1. alpha-quartz silicon dioxide, boron–vacancy defect pair (B(Si)–V(O)), charge 0, C1 symmetry, local vibrational mode: the 3rd highest of 4, in a phonon gap: HSE06 at r2SCAN's lattice (remark: its lab check passed, but had no case like this) harmonic wavenumber ν̃ 935 cm⁻¹
2. clean 2×1-reconstructed Si(001) surface, band of the antisymmetric Si-Cl stretch of Cl bonded to Si (one mode per cell) at the reacting site after the step SiCl2(g) → SiCl2* (at the two atoms of one dimer (bare Si and bare Si)), cell area 2.4 nm²: rev-vdW-DF2 (remark: the product may have lower forms) band position (harmonic approximation) 543 cm⁻¹